Computed values

## TiSe2 in P63mc, +1.6% biaxial strain in the (0001) plane
optB88-vdW results
lowest optical phonon frequency at Γ (imaginary shown as negative): 28.94 cm-1

## In₄GeBi₂S in I4̄2m
r2SCAN meta-GGA results
lowest optical phonon frequency at Γ (imaginary shown as negative): 32.80 cm-1

## Nb₄W in I4/m
HSE06 hybrid DFT results
remark: doubtful: the k-mesh, or the interpolation on it, may be too coarse
lowest optical phonon frequency at Γ (imaginary shown as negative): 146.1 cm-1

## Au₂Ge₂BiSb in Pm, uniaxially strained by +1% along [001], zero transverse strain
DFT (PBEsol) results
lowest optical phonon frequency at Γ (imaginary shown as negative): 37.93 cm-1

## Ti2CSi in Pmc21
PET-MAD-S 1.6 (machine-learned potential) results
lowest optical phonon frequency at Γ (imaginary shown as negative): 218.2 cm-1

## GdTaO4 in P2/c, -2% biaxial strain in the (001) plane
r2SCAN meta-GGA results
lowest optical phonon frequency at Γ (imaginary shown as negative): 110.2 cm-1

## ScRhPtAu in Pmmm
HISS results
lowest optical phonon frequency at Γ (imaginary shown as negative): 96.47 cm-1

## SnSi3 in R-3m
DFT (PBEsol) results
lowest optical phonon frequency at Γ (imaginary shown as negative): 47.89 cm-1

## Li2Ag2TiS4 in C222
HSE12s+SOC results
lowest optical phonon frequency at Γ (imaginary shown as negative): -154.6 cm-1

## La₂CdCuSi₂ in P6̄m2
DFT (PBEsol) results
lowest optical phonon frequency at Γ (imaginary shown as negative): 44.15 cm-1

## cadmium orthostannate in Pbam, +2.25% [001] uniaxial strain
r2SCAN meta-GGA results
lowest optical phonon frequency at Γ (imaginary shown as negative): 78.47 cm-1
average lattice thermal conductivity at 300 K: 6.080 W/m-K
κl,avg (300 K, no isotope scattering): 6.136 W/m-K

## CoIr₃Sb₄Te₄ in R3
SevenNet-0 (machine-learned potential) results
lowest optical phonon frequency at Γ (imaginary shown as negative): 56.67 cm-1

## Ca2SiAl in Cmcm
DFT (PBEsol) results
lowest optical phonon frequency at Γ (imaginary shown as negative): 123.3 cm-1
EPC constant λ: 0.514
average distance an electron travels between collisions at 300 K: 4.685 nm

## L12 CrPd₃ in Pm3̄m, applied [110]–[001] shear of +2.25%
HSE06 hybrid DFT results
remark: not the ground state
lowest optical phonon frequency at Γ (imaginary shown as negative): 128.7 cm-1

## CdZn₈ in I4/mmm
MACE-MPA-0 (machine-learned potential) results
lowest optical phonon frequency at Γ (imaginary shown as negative): 44.57 cm-1

## In₄PAsSb₂ in R3m, at 1 gigapascals
DFT (PBEsol) results
lowest optical phonon frequency at Γ (imaginary shown as negative): 26.48 cm-1